Task: estimate the harmonic transition-state theory on optB88-vdW//rev-vdW-DF2 result for the reaction TiCp2* → Ti(Cp)* + (Cp)* on Si-terminated C49-TiSi2(021) (axes a < c < b) (remark: the same calculation in rev-vdW-DF2 missed its lab check on barriers).
Answer: common logarithm of the rate constant of the back reaction in s⁻¹ per site, at 300 °C and unit coverages 1.5

Task: estimate the harmonic transition-state theory on optB88-vdW//rev-vdW-DF2 result for the reaction CH3C(O)CHC(CH2)O* → CH3C(O)CHCCH2* + O* on Si-terminated IrSi(011) (axes b < a < c) precovered with 15.3 Si per nm² (1.57 nm² cell) (remark: the same calculation in rev-vdW-DF2 missed its lab check on clean surfaces' barriers; the surface itself rearranges; the barrier may be too high, as the path starts above the reactants' lowest state; the layer is metastable).
Answer: common logarithm of the rate constant of the back reaction in s⁻¹ per site, at 300 °C and unit coverages -6.0

Q: What does harmonic transition-state theory on rev-vdW-DF2 give for dissociation of adsorbed Al(CH3CH(CH2)CH3)2(Cp) into Al(CH3CH(CH2)CH3)(Cp) and CH3CH(CH2)CH3, both adsorbed, on Al-terminated Ni2Al3(10-11) (remark: this method missed its lab check on barriers)?
A: The common logarithm of the rate constant of the back reaction in s⁻¹ per site, at 300 °C and unit coverages is 5.1 and the log10 of the reactive sticking coefficient at 300 °C is 0.0.

Task: estimate the harmonic transition-state theory on optB88-vdW//rev-vdW-DF2 result for the reaction Ir(C2H4)2(Cp)* + O* → Ir(cyclo[CCHCHCHCH])(C2H4)2* + OH* on Ir(111) (remark: the same calculation in rev-vdW-DF2 missed its lab check on barriers; an adsorbate's ring lies on the surface, and has nearly left its metal; a lower path, on which other bonds change too, may exist).
Answer: common logarithm of the rate constant of the back reaction in s⁻¹ per site, at 300 °C and unit coverages -11.7